DFT results

## h-boron nitride, C-C pair (C(N)–C(N)), at the measured lattice, charge -1, spin 1/2, about C2v symmetry, nucleus: B with 1 N at 1.47 Å and 2 C at 1.48 Å, 1.48 Å from the atom with the most spin
HSE06 results
nuclear quadrupole coupling constant of ¹¹B: 3.99 MHz
electric field gradient asymmetry parameter: 0.52
site spin magnetisation (Voronoi-cell integration): -0.038 electrons
Ns↑ − Ns↓ in the atom's PAW sphere: -0.006 electrons
PAW-sphere p spin population of the atom: -0.034 electrons

## wurtzite gallium nitride, Zn-B pair (Zn(Ga)–B(Ga)), charge 0, spin 1/2, about C1 symmetry, nucleus: B with 3 N at 1.49 to 1.55 Å, part of the defect, 2.78 Å from the atom with the most spin
r2SCAN on HSE06 geometries results
nuclear quadrupole coupling constant of ¹¹B: 3.57 MHz
site spin magnetisation (Voronoi-cell integration): -0.004 electrons

## HfSiO4 (I41/amd), B on Si's site next to B on Si's site, charge -1, spin 1/2, about C1 symmetry, nucleus: B with 4 O at 1.50 to 1.51 Å, part of the defect, 3.53 Å from the atom with the most spin
HSE06 results
remark: this charge is never the stable one
nuclear quadrupole coupling constant of ¹¹B: -0.20 MHz
site spin magnetisation (Voronoi-cell integration): 0.000 electrons